C7H6N2O5 [Cc, No. 9] / r²SCAN+rVV10 / electron effective mass along [001] 5.0 m_0 / b-axis electron effective mass 29 m_0